First-principles data

[r2SCAN] amorphous indium-gallium oxide (2:1 In:Ga), H atom (neighbours Ga at 1.90 Å (which has 4 O), In at 1.95 Å (4 O), In at 2.43 Å (5 O); nearest O at 2.47 and 2.51 Å) at an O vacancy holding one H (charge +1; as H on metal; the missing O was bonded to 2 In and 1 Ga; nearest metals Ga at 2.0 Å, In at 2.1 Å, In at 2.2 Å, In at 3.4 Å and In at 3.6 Å) (remark: such values missed their lab check, which had only other elements; a learned potential made the glass; includes a lasting rearrangement of the glass): quadrupole coupling C_Q of ²H = 0.028 MHz, field-gradient asymmetry η = 0.86